Simulation summary

Crystal	Symmetry	Functional	Result
Ca3MgSe4	Cmmm	r²SCAN+rVV10	volumetric mass density 3.91 g cm⁻³; energy above the lowest-energy combination of other phases 27 meV atom⁻¹; cohesive energy 4.50 eV atom⁻¹
Sc5Co2	C2/c	r²SCAN	volumetric mass density 4.14 g cm⁻³; energy above the lowest-energy combination of other phases 38 meV atom⁻¹; cohesive energy 4.36 eV atom⁻¹; electronic DOS g(E_F) 1.12 per eV per atom